HSE06+D3(BJ) gives Hf3SSe4Te (P3m1, trigonal) (ε_[11-20] = -1%, uniaxial) a calculated E_gap of 0.00 eV.
PBEsol+D3 predicts that GaAlB2N4 (Amm2) (-1.6% biaxial strain in the (001) plane) has a calculated E_gap of 2.87 eV.
TASK predicts that ClPSe (P21/m, monoclinic) has a calculated E_gap of 0.91 eV.
optB88-vdW gives magnesium gold arsenide (Mg2AuAs) (Fm-3m, cubic) a calculated E_gap of 0.00 eV.
r²SCAN0 gives Cd4PbS3Se2 (Imm2) a calculated E_gap of 3.11 eV.
hybrid DFT (HSE06) predicts that Cr2Co intermetallic (Fd-3m, cubic) has a calculated E_gap of 0.00 eV.
hybrid DFT (HSE06) gives Hf3Au6Zn2Ga intermetallic (Immm, orthorhombic) a calculated E_gap of 0.00 eV.
HSE12 predicts that Cd3Hg3Se2S4 (Cm) has a calculated E_gap of 1.36 eV.
PBEsol+DMFT predicts that hafnium niobium nitride (Hf3NbN4) (P-6m2, hexagonal) has a calculated E_gap of 0.00 eV.
hybrid DFT (HSE06) gives yttrium silver arsenide (YAgAs) (P-6m2, hexagonal) a calculated E_gap of 0.00 eV.
HSE06+D3(BJ) predicts that HfPt2S2Se4 (P3m1, trigonal) has a calculated E_gap of 0.78 eV.
DFT-PBEsol predicts that Al4AsSb3 (Amm2) has a calculated E_gap of 0.43 eV.
hybrid DFT (HSE06) predicts that calcium osmium ruthenium oxide (CaOsRuO6) (P312, trigonal) (in the unit cell of SrOsRuO6) (remark: doubtful) has a calculated E_gap of 1.46 eV.
DFT-PBEsol gives Br2Cl4K2Mn (I4/mmm, tetragonal) (+1.2% (001) biaxial strain) a calculated E_gap of 0.69 eV.
hybrid DFT (HSE06) predicts that lanthanum copper sulfide (LaCuS2) (P3m1, trigonal) (1 GPa) has a calculated E_gap of 2.52 eV.
TASK predicts that calcium gallium telluride (CaGa2Te4) (Cccm, orthorhombic) has a calculated E_gap of 1.08 eV.